First-principles data

RPBE on rescaled r2SCAN geometries predicts that an added helium atom in amorphous WN (in one cell, at the most stable site, with nearby atoms N 2.33, N 2.38, N 2.39, N 2.41, N 2.42, N 2.42, N 2.48, W 2.69, W 2.87, W 2.89, W 2.94, W 2.96, W 3.21, W 3.22 Å away, without zero-point energy) (remark: not checked against measurements; a learned potential made the glass) has a solution energy at the most stable site (per atom, from He gas) of 1.09 eV.